Computed values

Crystal, Symmetry, Case, Theory, Remark, Magnetization M [μ_B/atom]
PbNiC2O6, R-3m, at 2.5 GPa, HSE06, -, 0.20
PuIn3, "Pm-3m, No. 221", -, r2SCAN+SOC, not the ground state; doubtful, 1.29
FeCo4In5, P4/mmm, "+1.6% uniaxial strain along [110], other dimensions held", PBEsol, -, 0.35
La2NiHfO6, R-3, -, PBEsol, not the ground state, 0.20
Fe4Pt3Mn, "Pmmm, No. 47", -, r2SCAN+rVV10, -, 2.17
VPtS4, "P2/m, No. 10", -, vdW-DF-C09, -, 0.17
ReNiSn, "P-43m, No. 215", at 5 GPa, r2SCAN, doubtful, 0.20
UCu2Sn2, "P4/nmm, No. 129", -, HSE12s, -, 0.60
CaCePd2As2, "Pmma, No. 51", -2.4% [001] uniaxial strain, OFR2, -, 0.09
Bi2FeScO6, "P4/mmm, No. 123", same cell size and shape as Bi2FeAlO6, PBEsol+SOC, -, 0.14
Cs2IrF6, Fm-3m, "+3% biaxial strain in the (111) plane, other dimensions held", PBEsol, -, 0.11
C8H20AsLiO4, "C2/c, No. 15", at 6 GPa, PBEsol+D3(BJ), -, 0.06
Hf4VS8Te2, "P3m1, No. 156", -, rVV10, -, 0.08
V3SSe5, "Cm, No. 8", same cell size and shape as Mo3SSe5, rev-vdW-DF2, -, 0.29
Ir2Co8NiPt, "C2, No. 5", -, MS-B86bl, -, 1.35
YMnCuAs2, "I-4m2, No. 119", same cell size and shape as YMnCuP2, PBEsol, -, 0.34